Calculated properties

1. the reaction CNH2* → NH2* + C* on Ni(111): rev-vdW-DF2 (remark: not checked against measurements) reaction energy for separately adsorbed reactants and products 0.64 eV
2. amorphous Si2N2O (1.7 NH2/nm², 3.4 OH/nm², 3.4 NH/nm²), reaction N-H* + GeCl4 → N-GeCl3* + HCl, 1.18 nm² cell: HSE06-D3(BJ)//r2SCAN+rVV10 (remark: r2SCAN+rVV10 missed its lab check on barriers; its edge-sharing tetrahedra may be unusually reactive; one patch of a glass that a learned potential made; the slab has a lower form) ΔETS (vs. separated reactants) -0.12 eV
3. Mo(110) (clean surface), reaction Mo(CO)6 → Mo(CO)5* + CO* at a full inhibitor layer of 1,3-dimethylimidazol-2-ylidene (bound by IMe → C5H7N2* + ½ H2; 2.6 per nm²), 1.54 nm² cell: optB88-vdW//r2SCAN+rVV10 (remark: not checked against measurements; the inhibitors move aside, over an unknown barrier) reaction energy from the separated reactants to the adsorbed products -1.28 eV
4. second transition state in the aqueous oxidation of the Si-H bond of Si(SiH3)(CH3)(OH)-H (a cluster model of silicon with carbon) by HO2⁻, 3 further explicit waters, etchant at 1 mol/L, multistep oxidation; at this point: H-O forms, Si-H breaks, O-O breaks and H transfer: ωB97M-V/SMD//B3LYP-D4 Wiberg bond order between the central Si and the leaving H 0.53, central Si atomic charge (IAO) 1.20 e, IAO atomic charge on the departing H atom -0.21 e
5. Cl/Pt(110) with 18.4 Cl atoms nm⁻² adsorbed on the originally clean surface, reaction Cl(g) → Cl(surface), 0.87 nm² cell: r2SCAN+rVV10 (remark: this method missed its lab check; a rebuilt layer, which a real surface needn't reach; its electronic state is in doubt; r2SCAN+rVV10's magnetism here may be an artefact) average reaction energy from zero to this coverage -2.58 eV
6. silicon, interstitial C, charge +1, 1 unpaired electron, no free-carrier scattering, 1e20 defects/cm³: r2SCAN + T-matrix and Boltzmann transport (remark: this method missed its lab check on dopants that give free carriers; leaves out scattering by the defect's spin or reorientation) mean inverse phonon lifetime at 1 THz from defect-induced force-constant changes alone 0.37 ns⁻¹, mean inverse phonon lifetime at 1.5 THz from defect-induced force-constant changes alone 2.6 ns⁻¹, mean inverse phonon lifetime at 2 THz from defect-induced force-constant changes alone 15 ns⁻¹, mean inverse phonon lifetime at 3 THz from defect-induced force-constant changes alone 120 ns⁻¹, mean inverse phonon lifetime at 4 THz from defect-induced force-constant changes alone 100 ns⁻¹, mean inverse phonon lifetime at 6 THz from defect-induced force-constant changes alone 87 ns⁻¹
7. α-cristobalite SiO2(101) with 4.9 single silanols per nm², surface O atom (bonded to H and Si, and to Ga of the adsorbate; 0.1 Å below the adsorbate-free surface's top heavy atom) beside the adsorbed product of the step O-GaMe2* + H2O → O-GaMe(OH)* + CH4 (earlier: GaMe3 binds at O-H and loses Me as CH4), coverage 0.61 per nm²: r2SCAN ΔSCF on r2SCAN+rVV10 geometries (remark: its lab check passed, but had no case like this; the product may have lower forms) O 1s core-level binding energy (CLBE, from the surface's pre-adsorption vacuum level, aligned to one measured peak) 539.55 eV, ΔBE(O 1s) vs. the substrate peak 1.58 eV, O 1s XPS shift due to initial-state effects, measured from the substrate's own peak 1.40 eV, relaxation contribution to the O 1s chemical shift with respect to the substrate peak 0.18 eV
8. electron-impact fragmentation of C2F5Cl gas into the positive ion CF2Cl⁺ and the negative ion CF3⁻, parent molecule: chloropentafluoroethane: CCSD(T)//ωB97X-D3(BJ) (remark: not checked against measurements) thermodynamic threshold (T = 0 K) 10.75 eV
9. B3 aluminum phosphide, As incorporated on the Al sublattice, charge +2: DFT-r2SCAN off-centre shift of arsenic relative to the lattice site 0.00 Å
10. electron-impact fragmentation of BCl(NH2)2 gas into the positive ion BCl(NH2)⁺ and the negative ion NH2⁻: PBE0-D3(BJ)//ωB97X-D3(BJ) (remark: not checked against measurements) thermodynamic threshold (T = 0 K) 11.75 eV
11. electron-impact fragmentation of B2Br4 gas into the cation BBr2BBr⁺ and the atomic anion Br⁻, parent molecule: diboron tetrabromide: ωB97M-V//ωB97X-D3(BJ) (remark: not checked against measurements) thermodynamic threshold (T = 0 K) 8.04 eV
12. amorphous HfO2 with 6.7 OH per nm², reaction Ru(tmm)(CO)3 → Ru(tmm)(CO)2* + CO (Ru(tmm)(CO)3 = tricarbonyl(trimethylenemethane)ruthenium) at a full inhibitor layer of 3-hexyne (bound by hexyne + H* → C6H11*; 2.5 per nm²), less one molecule per cell,, 1.19 nm² cell, gas at 10 Pa: transition-state theory on rev-vdW-DF2//r2SCAN+rVV10 (remark: not checked against measurements; one patch of a glass that a learned potential made; with estimated vibrations) log10 of the site-normalised net rate (s⁻¹) at 150 °C, parallel reactions not considered -18.3, log10 of the site-normalised net rate (s⁻¹) at 250 °C, parallel reactions not considered -14.9, log10 of the site-normalised net rate (s⁻¹) at 350 °C, parallel reactions not considered -12.6
13. monoclinic IGZO in P2/m, #10, F–Sn complex (F_i–Sn_Ga), Ga and Zn ordered in rows, charge +1, spin 1/2, about Cs symmetry, nucleus: Ga with 5 O at 1.90 to 2.01 Å, 2.01 Å from the atom with the most spin: DFT-HSE06 Voronoi atomic spin population ρ -0.012 electrons, s-orbital spin population in the atom's PAW sphere -0.007 electrons, p-orbital spin population in the atom's PAW sphere -0.010 electrons, d-orbital spin population in the atom's PAW sphere 0.001 electrons
14. zinc-blende GeSi, Cu incorporated on the Si sublattice: DD-RSH-CAM (remark: a lower state may be missing; a charge may not be stable; a further charge may be stable; this method missed its lab check) max. stable charge state q 1 e
15. gas-phase dissociative electron attachment e⁻ + MoCp(allyl)(CO)2 → Mo(allyl)(CO)2 + Cp⁻: r2SCAN-D4//ωB97X-D3(BJ) (remark: not checked against measurements; a ground state's spin is unsure) thermodynamic threshold (T = 0 K) 2.90 eV
16. gas-phase ion-pair formation e⁻ + InMe2(CH2SiMe3) → InMe2⁺ + CH2SiMe3⁻ + e⁻: PBE0-D3(BJ)//ωB97X-D3(BJ) (remark: not checked against measurements) thermodynamic threshold (T = 0 K) 7.75 eV
17. Ru(tmm)(CO)3 adsorbed on Ru(10-15), tmm: trimethylenemethane: r2SCAN+rVV10//rev-vdW-DF2 (remark: the same calculation in rev-vdW-DF2 missed its lab check on binding energies) Gibbs adsorption energy within the harmonic approximation at 200 °C and 10 Pa -4.04 eV, Gibbs adsorption energy within the harmonic approximation at 300 °C and 10 Pa -3.74 eV, Gibbs adsorption energy within the harmonic approximation at 400 °C and 10 Pa -3.44 eV
18. gaseous EtCHO, name: propanal: ωB97M-V//ωB97X-D3(BJ) vertical ionization potential 9.99 eV, adiabatic ionization potential 9.84 eV
19. hydroxylated m-ZrO2(-111) with 4.5 bridging OH/nm², reaction O-H* + Hf(MeCp)2Me2 → O-Hf(MeCp)2Me* + CH4 (Hf(MeCp)2Me2 = dimethylbis(methylcyclopentadienyl)hafnium), 1.33 nm² cell, gas at 10 Pa: transition-state theory on optB88-vdW//r2SCAN+rVV10 (remark: r2SCAN+rVV10 missed its lab check on sticking probabilities; a lower path may exist) Ea(from adsorbed state, 250 °C) in the Arrhenius rate law 0.43 eV, log10 of the forward rate constant from the adsorbed state (s⁻¹) at 250 °C 7.5, log10(k_−1/s⁻¹) for the reverse step at 250 °C -9.6, log10 of the reaction probability at 250 °C -0.2
20. gaseous MoO2Cl2(SMe2), name: dichloro(dimethyl sulfide)dioxomolybdenum: binary-encounter-Bethe (BEB) theory on Hartree-Fock orbitals with an ωB97M-V threshold (remark: not checked against measurements; Hartree-Fock's electronic state may differ from DFT's) Maxwellian-averaged ionization rate coefficient at an electron temperature of 2 eV 2.8e-16 m³/s, Maxwellian-averaged ionization rate coefficient at an electron temperature of 3 eV 2.8e-15 m³/s, Maxwellian-averaged ionization rate coefficient at an electron temperature of 5 eV 2.1e-14 m³/s, Maxwellian-averaged ionization rate coefficient at an electron temperature of 10 eV 1.3e-13 m³/s
21. the aqueous cleavage of the Ga-As bond of Ga(OH)2(H2O)-AsH2 (a cluster model of GaAs) by OH⁻, 2 further explicit waters, etchant at 1 mol/L, hydrolysis: LC-ωPBE-D3(BJ)/SMD//B3LYP-D4 (remark: this method missed its lab check; includes the metal's uptake of water; the metal may hold too few waters) free energy of the pre-reaction complex with respect to the isolated reactants at 25 °C -54.4 kJ mol⁻¹, Gibbs free energy of the first transition state (Ga-O bond formation and Ga-As bond cleavage) relative to the separated reactants at 25 °C 37.8 kJ mol⁻¹, Gibbs energy of the intermediate relative to the separated reactants (with the bond broken and no new group other than water on the metal, 25 °C) 17.8 kJ/mol, free energy of the hydrogen-transfer transition state TS2 with respect to the isolated reactants at 25 °C 17.4 kJ mol⁻¹, Gibbs free energy of the product complex relative to the separated reactants at 25 °C -53.9 kJ mol⁻¹
22. gaseous CFCl3⁻, doublet, much stretched, anion of: trichlorofluoromethane: ωB97X-D3(BJ) C–F distance 1.343 Å, smallest C–Cl separation 1.768 Å
23. NH2 adsorbed on Rh(111): r2SCAN+rVV10//rev-vdW-DF2 (remark: the same calculation in rev-vdW-DF2 missed its lab check; the slab's lower magnetic state isn't used) E_form using NH3 gas and H2 gas as references -0.57 eV
24. AlN(0001) slab in which three of every four top aluminum atoms carry NH2 and the fourth carries NH3, butanal adsorbed, 1.00 nm² cell, gas at 10 Pa: transition-state theory on optB88-vdW//r2SCAN+rVV10 (remark: not checked against measurements; a lower, reacted state exists; the polar slab has an unscreened field) lg θeq for molecular adsorption at 250 °C, with no reactions considered -7.5
25. clean α-Al2O3(0001), surface O atom (bonded to 5 Al; 2.2 Å below the adsorbate-free surface's top heavy atom; one of 2 alike) beside reacted AlHMe2 (split into CH3Al (on O), H (on Al) and CH3 (on Al)), coverage 0.73 per nm²: HSE06 ΔSCF on r2SCAN+rVV10 geometries (remark: its lab check passed, but had no case like this; other products may be lower) O 1s core-level binding energy (CLBE, from the surface's pre-adsorption vacuum level, aligned to one measured peak) 535.62 eV, ΔBE(O 1s) vs. the substrate peak 0.38 eV
26. missing oxygen atom in amorphous In-Ga-Zn oxide with In, Ga and Zn in the atomic ratio 3:1:1, 168-atom sample no. 4, Fermi level at the conduction band minimum, against ½O2: HSE06 (relaxed in HSE06) (remark: a learned potential made the glass; not checked against measurements) formation energy of the most stable site plus percolation barrier for migration, charge +2 3.05 eV
27. magnesium oxide, Nb incorporated on the Mg sublattice, in its lowest form at each charge: DFT-r2SCAN (remark: the supercell may bias an open shell's anisotropy; not checked against measurements) lowest principal value of the elastic dipole tensor for q = +2, EF = E_VBM (positive = expansive) 7.6 eV, middle eigenvalue of the elastic dipole tensor, charge state +2, EF at the valence band maximum (positive for lattice expansion) 9.6 eV, maximum eigenvalue of the elastic dipole tensor Pij for q = +2 and EF = E_VBM (positive = expansive) 9.6 eV
28. AlCpI2 adsorbed on Al-terminated θ-CuAl2(001): detailed balance with unit sticking on RPBE//rev-vdW-DF2 (remark: the same calculation in rev-vdW-DF2 missed its lab check on binding energies; an adsorbate has partly split) lg(k_des/s⁻¹) at T = 200 °C 6.5, lg(k_des/s⁻¹) at T = 300 °C 8.3, lg(k_des/s⁻¹) at T = 400 °C 9.5
29. amorphous In-Ga-Zn-O (In:Ga:Zn = 2:1:2), O atom (bonded to 1 In, 1 Ga and 1 Zn; to 2 In, 1 Ga and 1 Zn without the defect; 3.06 Å from the defect) at an O vacancy (charge +2; the missing O was bonded to 2 In, 1 Ga and 1 Zn; nearest metals Zn at 2.0 Å, Ga at 2.4 Å, In at 2.4 Å, In at 2.4 Å and Zn at 3.2 Å): DFT-r2SCAN (remark: not checked against measurements; a learned potential made the glass; includes a lasting rearrangement of the glass; without the cell's charged background, about 0.2 eV higher per unit of positive charge; with the core hole its sign may differ) initial-state O 1s core-level binding energy shift relative to the O average in the defect-free film 0.51 eV, initial-state O 1s core-level binding energy shift relative to the same atom in the defect-free structure 0.02 eV
30. amorphous In-Ga-Zn oxide (In:Ga:Zn = 1:1:4), Ga atom (bonded to 4 O; 3.16 Å from the defect) at an O vacancy holding one H (charge +1; as H on metal; the missing O was bonded to 2 Ga and 1 Zn; nearest metals Zn at 1.9 Å, Ga at 1.9 Å, Ga at 1.9 Å, Ga at 3.2 Å and Ga at 3.4 Å): DFT-r2SCAN (remark: not checked against measurements; a learned potential made the glass; without the cell's charged background, about 0.2 eV higher per unit of positive charge; with the core hole its sign may differ) initial-state Ga 1s core-level binding energy shift relative to the Ga average in the defect-free film 0.12 eV, initial-state Ga 1s core-level binding energy shift relative to the same atom in the defect-free structure 0.31 eV
31. cubic silicon carbide in F-43m, #216, C-site N impurity at the Lomer edge dislocation with Si core, Burgers vector 1/2⟨110⟩, line along ⟨110⟩, glide plane (001), core structure: 5/7 ring, one defect per 12.3 Å of line: DFT-r2SCAN (remark: the crystal between the cell's cores is strongly sheared) dNN(N) at the dislocation core, q = +1 1.81 Å, Löwdin atomic charge of N at the dislocation core (defect charge state +1) -0.87 e, lowest-energy site to core center distance (q = +1) 3.5 Å, percentage excess in Voronoi volume, in the pristine core, at its preferred site in charge state +1 -8.1 %
32. the second intermediate in the aqueous cleavage of the Ga-O bond of [Ga(OH)3-OSi(OH)3]⁻ (a cluster model of a silicate of Ga) by HF, 3 further explicit waters, etchant at 1 mol/L, a path on which the metal first binds the new group; at this point: with the bond whole and a new group other than water on the metal: ωB97M-V/SMD//B3LYP-D4 Wiberg bond order between the central Ga and the leaving O 0.23, central Ga atomic charge (IAO) 1.34 e, IAO atomic charge on the departing O atom -0.86 e, WBI(Ga–F, new bond) 0.49